crystal  space group  system  method  remark  result
a 5-atom Sb cluster on α-cristobalite SiO2(101) with 4.9 F per nm²  -  lowest heaped or upright form  r2SCAN+rVV10  -  smallest Sb-Sb separation within the cluster 2.80 Å; shortest adsorbate–F(surface) distance 3.38 Å; net atomic charge summed over the cluster, Bader method 0.10 e; sum of the Hirshfeld spin moments of the cluster atoms 1.0 Bohr magnetons; cluster adhesion energy referenced to the unrelaxed gas-phase cluster in its supported shape (positive means bound) 0.53 eV
bare (111) facet of bixbyite-structured In2O3  -  reaction In(dmae)* + Hdmae(g) → In(dmae)2* + H* (on O) (dmae = 2-dimethylaminoethoxide) at a top In atom (originally bonded to 5 O), A = 1.78 nm² per surface cell  ωB97M-V//r2SCAN+rVV10  not checked against measurements; a state may be metastable  reaction energy of the ligand's uptake -1.00 eV
H interstitial near the amorphous Al2O3/amorphous In3GaZn2O8 interface  -  depth of 3.2 Å in amorphous Al2O3 from interface 1, 1 O neighbor(s) in charge state +1, 2 Al and 1 Zn neighbor(s) in charge state -1  HISS  one site in one model; one charge is only metastable; the same calculation in HSE06 missed its lab check  +1/0 trap level above the valence band edge of amorphous In3GaZn2O8 5.98 eV
aqueous cleavage of the Si-B bond of Si(OH)3-BH3⁻ (a cluster model of boron-doped silicon) by OH⁻  -  3 more waters included explicitly, 1 mol dm⁻³ etchant, proceeds dissociatively  PBE0-D3(BJ)/SMD//B3LYP-D4  this method missed its lab check; the change with temperature is unreliable; continuum solvation is poor at so high a charge  log10 of the per-bond transition state theory rate in s⁻¹ at 80 °C in 1 M etchant -7.4
cation-codoped polar orthorhombic HfO2 containing La (12.5% of cation sites) and Ta (12.5% of cation sites)  -  cell and ions relaxed to zero stress, single Hf24La4Ta4O64 SQS cell  PBEsol  not checked against measurements; the polar phase is strongly distorted  orientationally averaged ε∞ 5.17
the gas-phase reaction Ga(NEt2) → Ga + NEt2  -  -  r2SCAN-D4//PBE0-D3(BJ)  not checked against measurements  bond dissociation enthalpy, ΔH_298 288.7 kJ mol⁻¹
a-InGaZnO4 (cooling rate 3 K/ps)  -  Zn atom (bonded to 6 O at 2.04 to 2.46 Å), non-defective cell, melt-quench realization 8  LAK on r2SCAN geometries  such values missed their lab check; a learned potential made the glass  nuclear quadrupole coupling constant C_Q of ⁶⁷Zn -13.3 MHz
beta-molybdenum disilicide  #180  point defect O_Si  r2SCAN with HSE06 band edges + a hydrogenic model with r2SCAN's band mass  an unsure finite-size correction; a charge may not be stable; a less sure level; this method missed its lab check  (1-/2-) CTL above the VBM 0.01 eV; (1-/2-) CTL below the CBM 0.53 eV
H-transfer step from adsorbed HCOOH to the Ni(111) surface, HCOOH* → COOH* + H*  -  -  rev-vdW-DF2  not checked against measurements  reaction energy for separately adsorbed reactants and products -0.40 eV
gas-phase ligand exchange Ti(N(CH3)2)2Cl2 + AlH3 → TiH(N(CH3)2)Cl2 + AlH2(N(CH3)2)  -  -  collision-limit rate theory on CCSD(T)//ωB97X-D3(BJ)  not checked against measurements; no saddle was found, and the real rate may be far lower; the pair may be trapped as a complex  upper-bound log₁₀[k∞(100 °C)/(cm³ molec⁻¹ s⁻¹)] -13.3; upper-bound log₁₀[k∞(200 °C)/(cm³ molec⁻¹ s⁻¹)] -12.1; upper-bound log₁₀[k∞(300 °C)/(cm³ molec⁻¹ s⁻¹)] -11.3; upper-bound log₁₀[k∞(400 °C)/(cm³ molec⁻¹ s⁻¹)] -10.7
polar orthorhombic (Pca21) ZrO2 with Ca on 3.12% of the cation sites and compensating vacancies on 1.56% of the O sites  -  (001) film, -1% biaxial strain, Zr31CaO63 SQS cell, single domain, axis 1 = long axis, axis 3 ∥ P (fluorite reference)  LDA  not checked against measurements  stiffness coefficient C11 410 GPa; stiffness coefficient C22 384 GPa; stiffness coefficient C33 389 GPa; stiffness coefficient C23 141 GPa; stiffness coefficient C13 143 GPa; stiffness coefficient C12 187 GPa
rutile TiO2 with 2 Ti replaced by Gd and 1 oxygen vacancy in a supercell of 16 formula units  -  lowest in energy of the arrangements tried, cell shape and volume relaxed, space group P1  r2SCAN+rVV10  not checked against measurements; the rutile cell is partly reconstructed; the rutile cell can't hold a distortion that may lower it  average Ti bond length 1.929 Å; minimum Ti bond distance d_min 1.759 Å; Ti effective coordination number 5.3; maximum Ti displacement from the ideal position 0.51 Å; average Gd bond length 2.265 Å; minimum Gd bond distance d_min 2.180 Å
H3O⁺-assisted Si–O bond cleavage by HF in the low-k organosilicate cluster model Si(OSiH3)2(CH3)-OSiH3 in aqueous solution  -  direct reaction with 1 M pre-associated etchant without forming an adduct, 3 extra explicit solvent waters  ωB97M-V/SMD//B3LYP-D4  this method missed its lab check  free energy of the pre-reaction complex with respect to the isolated reactants at 25 °C 32.6 kJ mol⁻¹; ΔG‡ relative to separated reactants (Si–F forming, Si–O breaking, 3 H transfers, 25 °C) 82.6 kJ mol⁻¹; G_rel of the product complex (25 °C, reference: infinitely separated reactants) 21.7 kJ mol⁻¹
O vacancy filled by one H in amorphous In-Ga-Zn oxide, In:Ga:Zn atomic ratio 1:3:6  -  -  r2SCAN  a learned potential made the glass; not checked against measurements  inter-site standard deviation of the lowest single-step barrier, metal-bound H to hydroxyl, charge +1 0.29 eV; site-to-site variation (standard deviation) of the lowest single-step migration energy, H moving among metals at charge +1 0.55 eV
decomposition of adsorbed Si(CH3)2 to adsorbed SiCH3 and adsorbed CH3 on the Ru(0001) surface  -  -  harmonic transition-state theory on RPBE//rev-vdW-DF2  -  200 °C forward rate constant, log10(k/s⁻¹) 10.2; 300 °C forward rate constant, log10(k/s⁻¹) 10.7; 400 °C forward rate constant, log10(k/s⁻¹) 11.0; base-10 logarithm of the per-site reverse rate constant in s⁻¹ at 300 °C and unit coverages 6.5
single gas-phase pair of neutral He and Ar atoms  -  lowest-lying state found, rV(r)/(Z_1Z_2) in atomic units  scalar-relativistic r2SCAN  this method missed its lab check on noble gases' repulsion below 80 eV  screening function at an interatomic distance of 1.2 Å 0.0249; screening function at an interatomic distance of 1.3 Å 0.0196; screening function at an interatomic distance of 1.4 Å 0.0151; screening function at an interatomic distance of 1.5 Å 0.0115; screening function at an interatomic distance of 1.6 Å 0.00861; screening function at an interatomic distance of 1.8 Å 0.00470